Calculated properties

formula, space group, system, observed, method, remark, result
Al9InMg5Te20, I-4, -, -, HSE06, -, calculated band gap 2.35 eV
HfTi3C4, R-3m, (01-18) surface, -, r2SCAN, "on (01−18), N next to Hf, H to C", "energy of dissociatively adsorbed NH3 with adjacent fragments, using the r²SCAN functional -0.59 eV"
SnTi2Pb3O12, P-1, -, -, r2SCAN+rVV10, -, calculated band gap 1.55 eV
Al2MgTeSe3, Cm, -, -, r2SCAN+rVV10, -, density ρ 3.94 g/cc; formation energy ΔEcp relative to the most competing phases 30 meV/atom; crystal binding energy relative to isolated atoms 3.85 eV atom⁻¹
Mn5Si3-type Y5Si3, -, -, density 4.46 g/cm³ (Mn5Si3 type), r2SCAN, -, density ρ 4.43 g/cc; formation energy ΔEcp relative to the most competing phases -54 meV/atom; crystal binding energy relative to isolated atoms 5.11 eV atom⁻¹; density of states at the Fermi level 0.51 per eV per atom
CsBa7Hf8N16, Amm2, -, -, r2SCAN, -, heat of formation -1.48 eV atom⁻¹
Cd3Bi2OF10, P1, -, -, r2SCAN, -, r2SCAN high-frequency relative permittivity 3.14
YbCN2, R-3m, -, -, r2SCAN, -, total magnetic moment per atom 0.00 μB/atom
Ga2Hf6Lu4N5, C2/m, -, -, PBEsol, -, rigidity modulus 105 GPa; modulus of elasticity 258 GPa
Sr2AlSbO6, Fm-3m, O vacancy, -, "r2SCAN, against HSE06's band edges", -, "donor level below the CBM 1.80 eV; ionization energy of the deepest defect level, measured from the nearer band edge 1.92 eV"
WTa3N4, P-6m2, -, -, PBEsol, -, rigidity modulus 229 GPa; modulus of elasticity 571 GPa
Ti4AlN4, P63/mmc, -, -, r2SCAN, -, rigidity modulus 182 GPa; modulus of elasticity 438 GPa